Computed values

As measured, NbTe2 (hexagonal) has a density of 7.6 g/cm³ (298 K). Within r²SCAN+rVV10, 1T-NbTe2 is found to have a density ρ of 7.09 g/cm^3, an energy relative to the most stable decomposition products of 33 meV atom⁻¹, an E_coh of 4.44 eV per atom and a density of states at the Fermi level of 0.57 per eV per atom. La2SiO3S2 (space group I4/m) was studied in DFT-r2SCAN, where its density ρ equals 4.75 g/cm^3, its energy relative to the most stable decomposition products equals 73 meV atom⁻¹ and its E_coh equals 6.35 eV per atom. ScMo2N4 (space group Pnnm) was studied in DFT-r2SCAN, where its density ρ equals 6.15 g/cm^3, its energy relative to the most stable decomposition products equals -19 meV atom⁻¹, its E_coh equals 5.94 eV per atom and its density of states at the Fermi level equals 0.28 per eV per atom. Zr2CO (space group No. 166) was studied in DFT-r2SCAN, where its density ρ equals 6.94 g/cm^3, its E_coh equals 7.30 eV per atom and its density of states at the Fermi level equals 0.309 per eV per atom. Within DFT-r2SCAN, ScZrSi3Cl (space group Cmcm) is found to have a density ρ of 3.96 g/cm^3, an energy relative to the most stable decomposition products of 59 meV atom⁻¹, an E_coh of 5.18 eV per atom and a density of states at the Fermi level of 0.20 per eV per atom. KLi8Ba15Sc8Si16 (space group P1) was studied in r²SCAN+rVV10, where its density ρ equals 3.61 g/cm^3, its energy relative to the most stable decomposition products equals 21 meV atom⁻¹, its E_coh equals 3.83 eV per atom and its density of states at the Fermi level equals 0.13 per eV per atom. Sr3O2F2 (space group R-3m) was studied in DFT-r2SCAN, where its density ρ equals 4.72 g/cm^3 and its E_coh equals 5.30 eV per atom. CsAgF4 (space group Cmc21) was studied in DFT-r2SCAN, where its density ρ equals 4.10 g/cm^3, its energy relative to the most stable decomposition products equals 36 meV atom⁻¹ and its E_coh equals 3.06 eV per atom. Ta4BSe8 (space group R3m) was studied in DFT-r2SCAN, where its density ρ equals 8.54 g/cm^3, its energy relative to the most stable decomposition products equals 176 meV atom⁻¹ and its E_coh equals 5.16 eV per atom. NdLiCl4 (space group No. 88) was studied in r²SCAN+rVV10, where its density ρ equals 3.44 g/cm^3 and its energy relative to the most stable decomposition products equals 20 meV atom⁻¹. Within DFT-r2SCAN, TlHfF7 (space group P21) is found to have a density ρ of 6.45 g/cm^3, an energy relative to the most stable decomposition products of 42 meV atom⁻¹ and an E_coh of 4.73 eV per atom. BiNb2Ta (space group No. 139) was studied in DFT-r2SCAN, where its density ρ equals 10.77 g/cm^3, its energy relative to the most stable decomposition products equals 47 meV atom⁻¹, its E_coh equals 5.78 eV per atom and its density of states at the Fermi level equals 0.80 per eV per atom. Within r²SCAN+rVV10, B3ON2F (space group No. 62) is found to have a density ρ of 2.40 g/cm^3, an energy relative to the most stable decomposition products of 38 meV atom⁻¹ and an E_coh of 6.57 eV per atom. Ti2Ge3As (space group No. 63) was studied in DFT-r2SCAN, where its density ρ equals 6.57 g/cm^3, its energy relative to the most stable decomposition products equals 79 meV atom⁻¹, its E_coh equals 4.46 eV per atom and its density of states at the Fermi level equals 0.26 per eV per atom. Cu16TlB15S32 (space group No. 81) was studied in B3LYP, where its density ρ equals 4.09 g/cm^3 and its energy relative to the most stable decomposition products equals 94 meV atom⁻¹. Al3LaC3 (space group No. 194) was studied in r²SCAN+rVV10, where its density ρ equals 4.53 g/cm^3, its energy relative to the most stable decomposition products equals 49 meV atom⁻¹, its E_coh equals 5.79 eV per atom and its density of states at the Fermi level equals 0.06 per eV per atom. Within DFT-r2SCAN, NaPdIn2 (space group Fm-3m) is found to have a density ρ of 7.59 g/cm^3, an energy relative to the most stable decomposition products of 106 meV atom⁻¹, an E_coh of 2.82 eV per atom and a density of states at the Fermi level of 0.29 per eV per atom. Within DFT-r2SCAN, ScBeZnMgNaSe5 (space group No. 1) is found to have a density ρ of 4.35 g/cm^3, an energy relative to the most stable decomposition products of 50 meV atom⁻¹ and an E_coh of 3.81 eV per atom. Within r²SCAN+rVV10, GaGe2As (space group No. 122) is found to have a density ρ of 5.25 g/cm^3, an energy relative to the most stable decomposition products of 174 meV atom⁻¹ and an E_coh of 3.60 eV per atom. Within DFT-r2SCAN, Pt2CuS4 (space group No. 227) is found to have a density ρ of 7.82 g/cm^3, an energy relative to the most stable decomposition products of 44 meV atom⁻¹, an E_coh of 4.25 eV per atom and a density of states at the Fermi level of 0.53 per eV per atom. Within r²SCAN+U, Ta2Ti2O9 (space group No. 65) is found to have a density ρ of 6.04 g/cm^3 and an energy relative to the most stable decomposition products of 16 meV atom⁻¹. Within r²SCAN+U, K7Mo3O13 (space group Cmc21) is found to have a density ρ of 2.48 g/cm^3 and an energy relative to the most stable decomposition products of 89 meV atom⁻¹. Ni11Zr35HfN12Po (space group No. 1) was studied in DFT-r2SCAN, where its density ρ equals 7.41 g/cm^3, its energy relative to the most stable decomposition products equals 26 meV atom⁻¹, its E_coh equals 6.30 eV per atom and its density of states at the Fermi level equals 0.51 per eV per atom. MgLi2Br4 (space group No. 65) was studied in r²SCAN+rVV10, where its density ρ equals 3.69 g/cm^3, its energy relative to the most stable decomposition products equals -1 meV atom⁻¹ and its E_coh equals 3.30 eV per atom.